First-principles data

Q: What does r²SCAN+rVV10 with HSE06 band edges give for the tetragonal Ga2Te5(121)/cubic ScF3(100) heterointerface?
A: The valence offset (film less substrate) is 5.89 eV and the conduction offset (film less substrate) is -1.41 eV.

Task: estimate the r²SCAN+rVV10 with HSE06 band edges result for Pnma YCuS2(001) on P3121 Te(10-10).
Answer: valence offset (film less substrate) -1.08 eV and conduction offset (film less substrate) 1.16 eV

Task: estimate the r²SCAN+rVV10 with HSE06 band edges result for Pnma LaLuO3(001) on F-43m LiZnN(110).
Answer: valence offset (film less substrate) -2.01 eV and conduction offset (film less substrate) 2.65 eV

Task: estimate the r²SCAN+rVV10 result for the zinc-blende BeTe(110)/tetragonal ZnGeAs2(110) heterointerface (remark: not checked against measurements).
Answer: valence offset (film less substrate) -0.28 eV and conduction offset (film less substrate) 1.16 eV